DFT results

r2SCAN+rVV10 gives tetragonal Hf0.5Zr0.5O2 (P42/nmc) whose cation sites are 3.12% La and 3.12% Gd and whose O sites are 1.56% vacant for charge compensation (stress-free, one quasi-random Hf15Zr15LaGdO63 cell) (remark: the tetragonal cell is distorted, and is tetragonal only on average) a mean Bader charge of La of 2.15 e, a mean Bader charge of Hf of 2.73 e, a mean Bader charge of Zr of 2.69 e, a mean Bader charge of Gd of 2.22 e and a mean Bader charge of O of -1.36 e.
rev-vdW-DF2//r2SCAN+rVV10 predicts that SiCl4 on the unpassivated (10-10) face of wurtzite ZnO (coverage 0.75 per nm², intact) (remark: not checked against measurements; at best metastable, as a reacted form is lower in r2SCAN+rVV10) has an adsorption energy (negative if bound) of -0.54 eV.
PBEsol ΔSCF on r2SCAN+rVV10 geometries predicts that a C atom (in C2H6HfN; bonded to 3 H and N; one of 2 alike) of the adsorbed product of the step O-H* + (O)2Hf(NMe2)2* → (O)3Hf(NMe2)* + HNMe2 (earlier: Hf(NMe2)4 binds at O-H and loses NMe2 as HNMe2, then the grafted group loses NMe2 as HNMe2 to another O-H) on hydroxylated m-HfO2(-111) slab with 2.3 singly coordinated and 2.3 bridge-bonded OH groups per nm² of surface (coverage 0.76 per nm²) (remark: not checked against measurements; the product may have lower forms) has a core-level C 1s binding-energy shift (relative to C bonded to 3 H and N in gaseous Hf(NMe2)4) of -0.55 eV.
ωB97X-D3(BJ) predicts that gaseous Cu(OAc)2⁺ (singlet, cation of: bis(acetato)copper) has a Cu-O distance (center to ligand) of 1.847 Å, a smallest O-Cu-O angle of 70 degrees and a largest O-Cu-O angle of 180 degrees.
DD-RSH-CAM gives an antimony-on-strontium substitution in Aurivillius-phase strontium bismuth tantalum oxide in Cmc21 a transition level above valence band (+3/+1) of 1.75 eV and a transition level below conduction band (+3/+1) of 2.72 eV.
transition-state theory on optB88-vdW//r2SCAN+rVV10 predicts that the reaction WF6 → WF6* (between the inhibitors) at a full inhibitor layer of acetylacetone (enol) (bound by Hacac → C5H7O2* + ½ H2; 3.4 per nm²), less one molecule per cell, on bare TiN(100) (1.78 nm² cell, gas at 10 Pa) (remark: not checked against measurements; from a constrained structure, not a true saddle; its electronic state is in doubt; the adsorbed precursor is ionized, so this holds only at about one per cell; the product can fall back, so it assumes a further step that takes 1 s; the top may be a constrained point on the way into the layer; with estimated vibrations) has a log10 of the net rate per site in s⁻¹, ignoring competing reactions (250 °C) of 4.1, a log10 of the net rate per site in s⁻¹, ignoring competing reactions (400 °C) of 2.3 and a log10 of the net rate per site in s⁻¹, ignoring competing reactions (550 °C) of -0.5.
r2SCAN gives silicon(IV) oxide (SiO2) in P3121 (α-quartz structure, in compression along [0001], other stresses relaxed) (remark: past the first instability in r2SCAN) a transverse strain (perpendicular to the load and to [2-1-10], at 14% compressive strain) of 5.3 %, a transverse strain (perpendicular to the load and to [2-1-10], at 16% compressive strain) of 6.7 %, a transverse strain (perpendicular to the load and to [2-1-10], at 18% compressive strain) of 8.2 %, a transverse strain (perpendicular to the load and to [2-1-10], at 19% compressive strain) of 9.0 %, a transverse strain (perpendicular to the load and to [2-1-10], at 20% compressive strain) of 9.8 % and a transverse strain (perpendicular to the load and to [2-1-10], at 22% compressive strain) of 11.2 %.
PBE0-D3(BJ)//ωB97X-D3(BJ) predicts that the gas-phase protolysis In(CH3)3 + HCOOH → In(HCOO)(CH3)2 + CH4 (remark: the same calculation in ωB97M-V missed its lab check on activation energies) has an activation enthalpy at 298 K (from separated reactants, singlet path) of -34.8 kJ/mol.